Formula & Symmetry & Method & Remark & Result \\
\hline
Mo7Ni3O20 & Cmmm, orthorhombic & r²SCAN+U & - & shear modulus μ 96 GPa; Young's modulus E 250 GPa \\
Au3YP2 & C2/m, monoclinic & r²SCAN+rVV10 & - & calculated density 9.30 g cm⁻³; energy above the convex hull of competing phases 311 meV per atom; cohesive energy per atom 4.17 eV atom⁻¹; DOS at E_F 0.47 per eV per atom \\
CoC & P-3m1, trigonal & r²SCAN+rVV10 & the magnetic order is undecided & largest atomic magnetic moment 1.97 μB; magnetization 1.15 T; magnitude of the spin polarisation P at the Fermi energy 41 %; lowest energy among non-FM spin configurations, referenced to FM 1 meV per magnetic atom \\
Cs3LiGe4 & Pnma & r2SCAN meta-GGA & - & cell volume per atom 35 Å^3/atom \\
In2BiTe4 & I4/m, tetragonal & r²SCAN+rVV10 & - & calculated band gap E_g 0.6 eV \\
YCF7 & P21/c, monoclinic & r²SCAN+rVV10 & - & calculated density 3.82 g cm⁻³; energy above the convex hull of competing phases 45 meV per atom; cohesive energy per atom 5.13 eV atom⁻¹ \\
BaIn2BiSb & R-3m & r²SCAN+rVV10 & - & formation energy -0.6 eV atom⁻¹ \\
Ni3WP5 & Pmn21, orthorhombic & r²SCAN+rVV10 & - & formation energy -0.4 eV atom⁻¹ \\
InMn3Cs3AsF9 & P-421m, tetragonal & r2SCAN meta-GGA & - & magnetization M 0.0 μB per atom \\
Fe6WO12 & R-3 & HSE06 hybrid DFT & - & magnetization M 0.0 μB per atom \\
GeIr2O6 & P2/c, monoclinic & r2SCAN meta-GGA & - & cell volume per atom 10 Å^3/atom \\
PaNiAg4 & Cmcm & r2SCAN meta-GGA & the magnetic order is undecided & magnetization M 0.1 μB per atom \\
MoGe3P5 & P-3, trigonal & r²SCAN+rVV10 & - & cell volume per atom 20 Å^3/atom \\
MoNiKO4F & C2/c, monoclinic & r2SCAN meta-GGA & - & maximum altermagnetic spin splitting 0.18 eV; average altermagnetic spin splitting 0.025 eV; energy by which the lowest altermagnetic ordering is favored over its best non-AM competitor 1.2 meV per magnetic atom \\
BiOsO4 & C2/c & r2SCAN meta-GGA & - & shear modulus μ 67 GPa; Young's modulus E 165 GPa \\
Al4Fe4Ge & P4/m, tetragonal & r2SCAN meta-GGA & - & calculated density 5.57 g cm⁻³; energy above the convex hull of competing phases 112 meV per atom; cohesive energy per atom 4.21 eV atom⁻¹; DOS at E_F 0.60 per eV per atom \\